PET-MAD-S 1.6 (machine-learned potential) gives K2TiF6 in P-3m1 a ΔEf of -3.6 eV atom⁻¹. DFT (PBEsol) predicts that Ga5P2As3 in Imm2 has a ΔEf of -0.3 eV atom⁻¹. DFT (PBEsol) gives Cd3ZnSe4 in Pmm2 a ΔEf of -0.6 eV atom⁻¹. DFT (PBEsol) gives ScNi6C2Te2 in Pm a ΔEf of -0.1 eV atom⁻¹. DFT (PBE) gives Y4SeSTe4 in Imm2 a ΔEf of -1.5 eV atom⁻¹. DFT (PBE) gives Lu3ScS4 in Pm-3m a ΔEf of -1.8 eV atom⁻¹. DFT (PBE) predicts that SnSi2Ge3 in Pmn21 has a ΔEf of 0.1 eV atom⁻¹. Experimentally, TlI (Cmcm) has a formation enthalpy of -123.8 kJ/mol (298 K). PET-MAD-S 1.6 (machine-learned potential) predicts that CsCl-type thallium iodide in Pm-3m has a ΔEf of -0.9 eV atom⁻¹. MACE-MPA-0 (machine-learned potential) predicts that Fe3W in Fm-3m has a ΔEf of 0.1 eV atom⁻¹. RPBE gives an isolated sheet of Ca2CuO2Br2 in I4/mmm (1L nanosheet) (remark: doubtful: it includes the strain energy of another functional's geometry) a ΔEf of -1.8 eV atom⁻¹. SevenNet-l3i5 (machine-learned potential) predicts that InAl2GaO6 in R3 has a ΔEf of -2.3 eV atom⁻¹. In the lab, ZrTiO4 (Pbcn) shows a formation enthalpy of -2024.1 kJ/mol (298 K). r²SCAN+D3(BJ) predicts that zirconium titanate in Pmma has a ΔEf of -3.5 eV atom⁻¹.